Compound; Symmetry; Functional; Density of electronic states g(E) within roughly 0.2 eV on either side of the Fermi level [states/eV per atom]
Al5CuPtAg; #99; WC; 0.293